Calculated properties

Task: estimate the PBEsol ΔSCF on HSE06 geometries result for a C atom (bonded to 1 C at 1.58 Å and 3 Si at 1.91 to 1.95 Å; 1.7 Å from the defect's centre; 3.2 Å into the 4H-SiC from the interface at the C face (000-1) of 4H-SiC) at a Si vacancy (charge +1; spin moment 1 μB; 3.8 Å into the 4H-SiC from the interface at the C face (000-1) of 4H-SiC) in a stack of SiO2/4H-SiC (polar faces) (remark: atoms' shifts narrowly missed their lab check; one small model of the interface; the mean of any spin-split line; atoms move off their sites).
Answer: C 1s binding energy shift with respect to the average in the interior of defect-free 4H-SiC 1.15 eV

Q: What does r2SCAN ΔSCF on r2SCAN+rVV10 geometries give for a C atom (in C5HF6O2; bonded to O and 2 C; one of 2 alike) of reacted hexafluoroacetylacetone (enol) (split into C5HF6O2 (on Hf) and H (on O)) on surface-hydroxylated m-HfO2(001) (7.6 OH_br/nm²) (adsorbate coverage of 0.95 per nm²) (remark: not checked against measurements; other products may be lower; less sure, as electrons probably drifted into a level that the hole pulls down)?
A: The core-level C 1s binding-energy shift (relative to C bonded to O and 2 C in gaseous Hhfac, a mean over 2 such atoms) is -1.86 eV and the final-state (screening) part of the C 1s shift (relative to C bonded to O and 2 C in gaseous Hhfac, a mean over 2 such atoms) is -1.22 eV.

Task: estimate the r2SCAN ΔSCF on r2SCAN+rVV10 geometries result for a C atom (bonded to 3 H and N; one of 8 alike) of intact adsorbed Ti(NMe2)4 on Ru(0001), with a quarter layer of O in hcp hollows (2×2) (coverage 0.99 per nm²) (remark: not checked against measurements).
Answer: core-level C 1s binding-energy shift (relative to C bonded to 3 H and N in gaseous Ti(NMe2)4, a mean over 8 such atoms, after adding the adsorbate-free surface's work function) -0.39 eV, initial-state part of the C 1s shift (relative to C bonded to 3 H and N in gaseous Ti(NMe2)4, a mean over 8 such atoms, after adding the adsorbate-free surface's work function) 1.89 eV and final-state (screening) part of the C 1s shift (relative to C bonded to 3 H and N in gaseous Ti(NMe2)4, a mean over 8 such atoms, after adding the adsorbate-free surface's work function) -2.28 eV

Q: What does r2SCAN ΔSCF on r2SCAN+rVV10 geometries give for a C atom (in C10H14IrO4; bonded to O and 2 C; C-O 1.28 Å, C-C 1.40 to 1.50 Å; one of 2 alike) of the adsorbed product of the step O-H* + Ir(acac)3 → O-Ir(acac)2* + Hacac on hydroxylated (0001) surface of α-Al2O3 with a bridging OH density of 15.3 nm⁻² (adsorbate coverage of 0.73 per nm²) (remark: not checked against measurements; the product may have lower forms; less sure, as electrons probably drifted into a level that the hole pulls down)?
A: The core-level C 1s binding-energy shift (relative to C bonded to O and 2 C in gaseous Ir(acac)3) is -1.00 eV and the final-state (screening) part of the C 1s shift (relative to C bonded to O and 2 C in gaseous Ir(acac)3) is -0.86 eV.

Task: estimate the PBEsol ΔSCF on r2SCAN+rVV10 geometries result for a C atom (in C10H10O3Y; bonded to H, O and 2 C; one of 2 alike) of the adsorbed product of the step O-Y(C5H5)2* + O3 → O-Y(C5H5)(C5H5O3)* (earlier: YCp3 binds at O-H and loses Cp as CpH) on α-cristobalite SiO2(101) with 4.9 single silanols per nm² (coverage 0.61 per nm²) (remark: not checked against measurements; the product may have lower forms).
Answer: core-level C 1s binding-energy shift (relative to C bonded to H, 2 C and Y in gaseous YCp3) 1.94 eV

Q: What does PBEsol ΔSCF on r2SCAN+rVV10 geometries give for a C atom (bonded to 3 H and C; one of 6 alike) of intact adsorbed W(NtBu)2(NMe2)2 on uncovered (111) face of copper (adsorbate coverage of 0.67 per nm²) (remark: not checked against measurements; the hole is probably overscreened in this small cell; a charge-transfer final state, so the main line may lie higher)?
A: The core-level C 1s binding-energy shift (relative to C bonded to 3 H and C in gaseous W(NtBu)2(NMe2)2, after adding the adsorbate-free surface's work function) is 0.21 eV.

Q: What does HSE06 ΔSCF on r2SCAN+rVV10 geometries give for a C atom (in C2H6Al; bonded to 3 H and Al; C-Al 1.98 Å) of the adsorbed product of the step AlMe3 → AlMe2* + Me* on pristine rutile TiO2(110) (adsorbate coverage of 0.87 per nm²) (remark: not checked against measurements; the product may have lower forms)?
A: The shift in C 1s binding energy from that of C bonded to 3 H and Al in gaseous trimethylaluminum (TMA) is -0.70 eV.

Task: estimate the HSE06 ΔSCF on r2SCAN+rVV10 geometries result for a C atom (bonded to H, C and 2 Co) of intact adsorbed dicobalt hexacarbonyl tert-butylacetylene on bare Ge(100), with buckled dimers (p(2×2)) (coverage 0.78 per nm²) (remark: not checked against measurements; partly dissociated, with a bond stretched by over 18%; less sure, as electrons probably drifted into a level that the hole pulls down).
Answer: core-level C 1s binding-energy shift (relative to C bonded to H, C and 2 Co in gaseous CCTBA) -1.43 eV

Q: What does HSE06 ΔSCF on r2SCAN+rVV10 geometries give for a C atom (bonded to 3 H and O) of intact adsorbed MeOH on amorphous Si3N4 with 4.3 F and 4.3 NH per nm² (coverage 0.86 per nm²) (remark: not checked against measurements; one small patch, and a learned potential made the glass; the surface is metastable, as it has a lower form)?
A: The C 1s core-level shift (CLS) with respect to carbon bonded to 3 H and one O in the free methanol molecule is -0.28 eV.

Task: estimate the r2SCAN ΔSCF on r2SCAN+rVV10 geometries result for a C atom (in C4H10O2P; bonded to 2 H and 2 C; one of 2 alike) of reacted BuPO3H2 (split into C4H10O2P (on W) and OH (on W)) on uncovered (110) face of tungsten (adsorbate coverage of 0.67 per nm²) (remark: not checked against measurements; other products may be lower).
Answer: core-level C 1s binding-energy shift (relative to C bonded to 2 H and 2 C in gaseous BuPO3H2, a mean over 2 such atoms, after adding the adsorbate-free surface's work function) -1.28 eV, initial-state part of the C 1s shift (relative to C bonded to 2 H and 2 C in gaseous BuPO3H2, a mean over 2 such atoms, after adding the adsorbate-free surface's work function) 0.91 eV and final-state (screening) part of the C 1s shift (relative to C bonded to 2 H and 2 C in gaseous BuPO3H2, a mean over 2 such atoms, after adding the adsorbate-free surface's work function) -2.19 eV

Task: estimate the r2SCAN ΔSCF result for C on Si's site next to Cl on C's site in 4H-SiC (space group P63mc) (4H polytype, charge +3, on the Si site with 4 C at 1.88 to 1.89 Å and the C site with 4 Si at 1.88 to 1.90 Å, atom: C with 3 C at 1.52 to 1.53 Å, part of the defect) (remark: such values missed their lab check; less sure, as charge may have moved towards the hole).
Answer: C 1s XPS chemical shift vs. the mean of all carbon sites in the defect-free crystal 4.36 eV and final-state relaxation contribution to the C 1s BE shift from the perfect-lattice C site average -0.71 eV

Q: What does RPBE ΔSCF on r2SCAN+rVV10 geometries give for a C atom (in C8H20N2Si; bonded to 3 H and C; 4.0 Å above the adsorbate-free surface's top heavy atom; one of 2 alike) of reacted SiH2(NEt2)2 (split into C8H21N2Si (on Mo) and H (on Mo)) on bare Mo(110) (coverage 0.65 per nm²) (remark: not checked against measurements; other products may be lower)?
A: The core-level C 1s binding-energy shift (relative to C bonded to 3 H and C in gaseous SiH2(NEt2)2, after adding the adsorbate-free surface's work function) is -1.03 eV.